Computed values

formula  space group  case  method  remark  density of states N(E) averaged over approximately E$_{F}$ ± 0.4 eV [states/eV per atom]
LiY  Cmmm  -  HSE03  -  1.020
AlZn  P4/nmm  neutral missing Al atom, 32-atom supercell  PBEsol  doubtful  0.355